Calculated properties

FeF2 (C2/m), (100) surface, 7.7 Å film
functional: DFT-LDA
remark: not the ground state; doubtful: it includes the strain energy of another functional's geometry
E_surf: 0.58 J m-2